La3N5S2Ta2 (I4/mmm) / r²SCAN / spin-orbit-corrected cohesive energy E_coh 6.58 eV per atom
RbLaW2O8 (rubidium lanthanum tungstate) (C2/m) / r²SCAN / spin-orbit-corrected cohesive energy E_coh 6.30 eV per atom
HfLa2O5 (Pnma) / r²SCAN / spin-orbit-corrected cohesive energy E_coh 7.26 eV per atom
double perovskite LaMgNaO6W (C2/m) / r²SCAN / spin-orbit-corrected cohesive energy E_coh 6.03 eV per atom
CaTa2O6 (calcium metatantalate) (C2/m) / r²SCAN / spin-orbit-corrected cohesive energy E_coh 7.04 eV per atom
Ta2O5 (tantalum pentoxide) (C2/m) / r²SCAN / spin-orbit-corrected cohesive energy E_coh 7.25 eV per atom [lab value: Ta2O5 (phase not stated): cohesive energy = 7.16 eV per atom (atomization enthalpy at 298 K, from measured heats, thermochemical cycle)]
Ca3O8Ta2 (C2/c) / r²SCAN / spin-orbit-corrected cohesive energy E_coh 6.66 eV per atom
AlTa(PO4)2(SO4) (Cc) / r²SCAN / spin-orbit-corrected cohesive energy E_coh 5.70 eV per atom